DFT results

At the rev-vdW-DF2 level, the reaction Cu(hfac)(vtms)* → Cu(vtms)* + hfac* on Al-terminated θ-CuAl2(001) precovered with 5.5 C2H5 per nm² (1.83 nm² cell, hfac: hexafluoroacetylacetonate, vtms: vinyltrimethylsilane, SiC5H12) (remark: this method missed its lab check on clean surfaces' barriers; the surface itself rearranges; the layer rearranges into a higher form than its reference, and a lower one may exist; no saddle was found on the path; it binds differently on the clean surface) shows an adsorbate-induced change in the proposed pathway's maximum energy with respect to the clean surface (gas reference) of 3.55 eV. According to rev-vdW-DF2, the splitting of surface-bound Al(CH$_{3}$)$_{2}$Cl into adsorbed Al(CH$_{3}$)$_{2}$ and one chlorine adatom on the aluminum-terminated (110) face of Al$_{3}$Ta precovered with 17.9 tantalum atoms per square nanometer (1.4 nm² of surface per periodic cell) (remark: this method missed its lab check on clean surfaces' barriers; the clean surface was searched harder than the layer; no saddle was found on the path; the clean surface's value is doubtful) has an adsorbate-induced change in the proposed pathway's maximum energy with respect to the clean surface (gas reference) of -2.35 eV. According to RPBE//rev-vdW-DF2, the reaction Ti(N(CH3)2)2Cl2* → Ti(CH3NCH2)(N(CH3)2)Cl2* + H* on Al-terminated γ-TiAl(110) precovered with 3.7 N(CH3)2 per nm² (1.37 nm² cell) (remark: may include the slab's own magnetism; the program warned about an electronic state; no saddle was found on the path; it binds differently on the clean surface) has an adsorbate-induced change in the proposed pathway's maximum energy with respect to the clean surface (gas reference) of 1.14 eV. At the r2SCAN+rVV10//rev-vdW-DF2 level, the reaction Ir(C2H4)2(Cp)* → Ir(C2H4)(Cp)* + C2H4* on Ir(111) precovered with 1.2 (Cp) per nm² (1.61 nm² of surface per periodic cell) (remark: the same calculation in rev-vdW-DF2 missed its lab check on clean surfaces' barriers; no saddle was found on the path; it binds differently on the clean surface; the clean surface's value is doubtful) shows an adsorbate-induced change in the proposed pathway's maximum energy with respect to the clean surface (gas reference) of 0.60 eV. At the rev-vdW-DF2 level, the reaction AlH3(N(CH3)3)* → AlH3* + N(CH3)3* on Al/Sc-terminated Al3Sc(111) precovered with 3.0 (Cp) per nm² (2.03 nm² of surface per periodic cell) (remark: this method missed its lab check on clean surfaces' barriers; may include a further rebuilding of the surface; no saddle was found on the path; the clean surface's cell may differ in width) shows an adsorbate-induced change in the proposed pathway's maximum energy with respect to the clean surface (gas reference) of 0.19 eV.